[r2SCAN] rhombohedral Y₃Pd₄ (R3̄): bulk modulus K = 99 GPa
[r2SCAN] triclinic Ag₁₃Zn₂ (P1̄): bulk modulus K = 99 GPa